| Formula | System | Method | Remark | Result |
|---|---|---|---|---|
| bare monoclinic ZrO2(-111) | ordered monolayer of the phosphonic acid C11H23O3P (R-PO(OH)2 → RPO3H* + H*, R = undec-10-enyl, H* on a surface anion), 4.51 molecules per nm², 2 per cell | rev-vdW-DF2 | a proton has passed between the heads, so the equation gives their average form | n(gauche) for the tail bonds 0 per cell; average number of bonds to the surface 1.5 per molecule; average length of the bonds between the molecule's oxygen and surface zirconium 2.18 angstrom |
| Pt at the Cu Σ11 (113) symmetric tilt GB with [1-10] tilt axis (fcc) | 1 solute atom per 0.85 nm² | r2SCAN | only its sign was checked against measurements | change in ideal work of separation per segregant atom, Rice-Wang thermodynamic model, segregant remaining at its as-fractured site (negative if embrittling) 0.31 eV; ΔW_sep per unit area, no solute redistribution after cleavage 0.06 J/m^2 |
| amorphous In-Ga-Zn oxide (In:Ga:Zn = 1:1:4) | Zn atom (neighbours O at 1.90, 1.95, 2.02 and 2.41 Å; nearest metal Zn at 2.74 Å; 3.15 Å from the defect) at an O vacancy with one H 2.2 Å away (charge 0; as H on metal; the missing O was bonded to 4 Zn; the metals nearest to the vacant site are Zn at 1.5 Å, Zn at 2.3 Å, Zn at 2.9 Å, Zn at 3.1 Å and Zn at 3.2 Å) | LAK on r2SCAN geometries | not checked against measurements; a learned potential made the glass; it may ionize in a larger cell; the isotropic part lacks core polarization; this form is never the stable one in HSE06 | isotropic HFCC of ⁶⁷Zn 25.2 MHz; zinc-67 principal hyperfine parameter A of smallest magnitude 20.7 MHz; ⁶⁷Zn hyperfine coupling Ayy (intermediate-magnitude principal value) 25.4 MHz; largest-magnitude principal component of the zinc-67 hyperfine interaction 29.4 MHz |
| CH3N(CH3)CH2CH2* → CH3N(CH3)CHCH2* + H* on the Al-terminated Ni2Al3(10-11) surface | - | harmonic transition-state theory on optB88-vdW//rev-vdW-DF2 | the same calculation in rev-vdW-DF2 missed its lab check on barriers; the barrier may be too low, as DFT didn't follow the whole path | log10 k_fwd (s⁻¹) at 200 °C 1.9; log10 k_fwd (s⁻¹) at 300 °C 4.2; log10 k_fwd (s⁻¹) at 400 °C 5.7; log10(k_rev/s⁻¹) at 300 °C, per site at unit coverages 1.7 |